Crystal; System; Functional; Remark; Indium 3d core-level binding energy minus its mean value in the film without defects [eV]
amorphous In-Zn oxide (In:Zn = 1:2); "In atom (with a share of the trapped electrons; neighbours O at 2.08, 2.08, 2.32 and 2.36 Å; nearest metal In at 2.91 Å; 3.43 Å from the defect) at interstitial H (charge -1; as a hydroxyl; nearest metals Zn at 2.5 Å, Zn at 2.6 Å, Zn at 2.7 Å, Zn at 2.8 Å and Zn at 2.9 Å)"; LAK ΔSCF on r2SCAN geometries; "not checked against measurements; a learned potential made the glass; it may ionize in a larger cell; metals trap two of the electrons, and in HSE06 such forms are almost never as stable as charge +1; includes a lasting rearrangement of the glass; without the cell's charged background, about 0.2 eV higher per unit of positive charge"; -0.46
amorphous indium gallium zinc oxide with an atomic ratio of In:Ga:Zn = 3:2:1; "In atom (with a share of the trapped electrons; neighbours O at 2.13, 2.21, 2.41 and 2.52 Å; nearest metal In at 2.87 Å; 5.37 Å from the defect) at interstitial H (charge -1; as a hydroxyl; nearest metals Ga at 2.3 Å, Zn at 2.6 Å, In at 2.7 Å, Ga at 2.7 Å and Ga at 3.0 Å)"; r2SCAN ΔSCF; "not checked against measurements; a learned potential made the glass; it may ionize in a larger cell; metals trap two of the electrons, and in HSE06 such forms are almost never as stable as charge +1; without the cell's charged background, about 0.2 eV higher per unit of positive charge"; -0.35